Calculated properties

Compound & Symmetry & Case & Method & Remark & Result & experiment \\
\hline
AgAuAs$_{2}$O$_{6}$ & C2/c & - & PBE+D4 & doubtful: it includes the strain energy of another functional's geometry & formation energy from the elements -0.6 eV/atom & - \\
In$_{3}$GaN$_{4}$ & P3m1 & neutral $\mathrm{Vac_{In}}$ center (site 2 of 3), pure-element reservoirs, 32-atom supercell & SevenNet-l3i5 (machine-learned potential) & - & defect formation enthalpy ΔH$_{f}$ 6.4 eV & - \\
(010) VWSi$_{4}$ surface & Cmmm & d$_{slab}$ = 3.9 Å & DFT (PBEsol) & - & average nearest-neighbor distance 2.473 angstrom; film thickness t from the outermost nuclear positions 2.435 angstrom; shortest interatomic distance 2.435 angstrom & - \\
(001) potassium fluoride surface & Fm$\bar{3}$m & d$_{slab}$ = 21.3 Å & WC & - & ionization potential (IP) 6.1 eV & KF (Fm-3m): ionisation energy 10.44 eV (photoelectric threshold) \\
Tl$_{2}$Te$_{5}$ & I4/m & - & PBE+D3(BJ) & - & formation energy from the elements -0.1 eV/atom & - \\
Ta2NbWAl12 & Pmmm & neutral Ta vacancy, 32-atom cell, from the pure elements & DFT (PBE) & doubtful: it includes the strain energy of another functional's geometry & defect formation enthalpy ΔH$_{f}$ 1.7 eV & - \\
(110) CsRb surface & Pm$\bar{3}$m & d$_{slab}$ = 20.3 Å & MS2 & - & work function 2.1 eV & - \\
(100) GeSiO$_{4}$ surface & P2$_{1}$ & d$_{slab}$ = 4.4 Å & RPBE & - & CBM depth below vacuum 3.5 eV & - \\
TiSnS$_{2}$Se$_{2}$ & P2/m & ultrathin sheet, thickness of 2 layers & DFT (LDA) & - & N(E) within ~0.2 eV of E$_{F}$ 0.230 states/eV per atom & - \\
NiCuSi & F$\bar{4}$3m & neutral $\mathrm{Vac_{Si}}$ center, supercell size: 24 atoms & vdW-DF & - & N(E) within ~0.4 eV of E$_{F}$ 0.530 states/eV per atom & - \\
Cd2Zn2Se3Te & Cm & (010) surface, 4.2 Å film & DFT (r2SCAN) & - & calculated E$_{g}$^dir 2.821 eV & - \\
GeSi3 & P-4m2 & neutral Ge-on-Si antisite (next to 4 Si), 32-atom cell, Ge-rich & DFT (PBEsol) & - & defect formation enthalpy ΔH$_{f}$ 0.1 eV & - \\
(010) Ca$_{2}$AgZn surface & Amm2 & d$_{slab}$ = 4.0 Å & DFT (PBEsol) & - & work function 2.9 eV & - \\
(100) C54 titanium digermanide surface & Fddd & d$_{slab}$ = 5.0 Å & BLYP & doubtful: it includes the strain energy of another functional's geometry & surface formation energy 0.9 J m-2 & - \\
Pt$_{3}$S$_{2}$Se$_{4}$ & - & ultrathin sheet & rev-vdW-DF2 & - & formation energy from the elements -0.3 eV/atom & - \\
K$_{2}$Y$_{2}$SO$_{3}$ & Pm & - & DFT (PBE) & doubtful: it includes the strain energy of another functional's geometry & energy of mixing ΔE$_{mix}$ (reference states: KYS$_{2}$ and KYO$_{2}$, both in space group R$\bar{3}$m) 72.99 meV atom⁻¹ & - \\